| Formula | Case | Method | Remark | ⁷¹Ga NMR quadrupolar coupling parameter C_Q [MHz] |
|---|---|---|---|---|
| amorphous InGaZnO4 | Ga atom (bonded to 4 O; 3.36 Å from the defect) at an O vacancy holding two H (charge 0; as two H on metals; the missing O was bonded to 3 In and 1 Ga; nearest metals Ga at 1.7 Å, In at 2.1 Å, In at 2.3 Å, In at 2.6 Å and Zn at 3.4 Å) | LAK on r2SCAN geometries | such values missed their lab check; a learned potential made the glass | 16.5 |